Computed values

| compound | case | theory | remark | result |
|---|---|---|---|---|
| unsupported 2-cation-layer (001) slab cleaved from ferroelectric o-HfO2 (Pca21) | polar axis c, with 2 H2O taken up on each face per 26 Å² cell, faces named by its polarization as cut | LDA on r²SCAN+rVV10 geometries | not checked against measurements; the film left that phase as it relaxed, and what it became depends on the search; sensitive to the arrangement of H | vacuum level difference between the polar faces (positive minus negative) 0.00 eV |
| unsupported 5-cation-layer (111) slab cleaved from ferroelectric o-Hf0.5Zr0.5O2 (Pca21) | polar axis c, Hf and Zr in alternate planes, with 1 H2O taken up on each face per 45 Å² cell | r²SCAN+rVV10 | not checked against measurements; sensitive to the arrangement of H | vacuum level difference between the polar faces (positive minus negative) -1.74 eV; ionisation energy change ΔIE from the bare film (bulk band-edge reference, two-face average) -0.03 eV |
| unsupported 5-cation-layer (111) slab cleaved from ferroelectric o-ZrO2 (Pca21) | polar axis c, with 1 H2O taken up on each face per 46 Å² cell | PBEsol on r²SCAN+rVV10 geometries | not checked against measurements; it may have no barrier to the lower form; sensitive to the arrangement of H; only metastable | vacuum level difference between the polar faces (positive minus negative) -1.42 eV |